Simulation summary

Task: estimate the DFT-r2SCAN result for a Ta(Hf)-Mg(Hf) pair in monoclinic HfO₂ (charge -1).
Answer: Bader charge on a single Hf atom at 5.1 Å from the defect centre 2.64 e